DFT results

At the r2SCAN level, ordered Hf0.5Ti0.5C (R-3m) shows a heat of formation of -0.99 eV/atom.
According to HSE06, η-carbide-type Co3Mo3N has a calculated band gap of 0.00 eV.
At the r2SCAN level, the (021) facet of BiO4Sc (C2/c) shows a surface energy of 0.90 J/m².
At the r2SCAN level, YAuO2 (R-3m) shows a ρ of 8.00 g/cm^3, a signed distance to the hull of all other phases (positive above) of 60 meV per atom and a cohesive energy per atom of 5.75 eV/atom.
According to r2SCAN+rVV10, F6LiSb (Fm-3m) has a modulus of rigidity (G) of 21 GPa and a Young's modulus E of 54 GPa.
At the r2SCAN level, Ag2InSr (Pnma) shows a heat of formation of -0.32 eV/atom.
At the r2SCAN level, AlNi4 (P4/mmm) shows a V/N of 10.9 Å^3/atom.
At the r2SCAN+U+rVV10 level, double perovskite Ba2MoNiO6 shows a modulus of rigidity (G) of 80 GPa and a Young's modulus E of 205 GPa.